First-principles data

Crystal	Symmetry	System	Theory	Result	expt.
double perovskite Ba2LuSbO6	-	temperature: 300, mass of: Ba, mass: 275.0	Boltzmann equation in the hybrid HSE06, with Ba's mass set to 275	wave-like tunneling fraction of κL at 300 K from the HSE06 Boltzmann transport equation with one element's atomic mass altered 6.39 %; relative contribution of four-phonon processes to the scattering of heat-carrying modes at 300 K, from the HSE06 Boltzmann transport equation with the atomic mass of one element modified 14.8 %; phonon mean free path at 50% cumulative lattice thermal conductivity at 300 K (BTE, HSE06, one element's mass changed) 9.6 nm; HSE06 phonon BTE thermal conductivity in the a direction at 300 K with a modified mass for one atomic species 4.01 W/(m K); lattice thermal conductivity along the b axis at 300 K from the Boltzmann transport equation in HSE06 with the atomic mass of one element changed 4.01 W/(m K); c-axis κL at 300 K (HSE06, phonon BTE, one element's mass modified) 4.01 W/(m K)	-
rhombohedral Ta8Os	No. 148	-	r²SCAN+rVV10	formation energy -0.16 eV per atom	-
ZnTe	F-43m	-	hybrid DFT (HSE06)	calculated minimum vertical gap between the valence and conduction bands 2.23 eV	band gap = 2.25 eV (zinc blende)
monoclinic copper germanium selenide	No. 9	-	hybrid DFT (HSE06)	κL along the highest-κL direction (BTE, HSE06, 300 K) 3.28 W/(m K)	-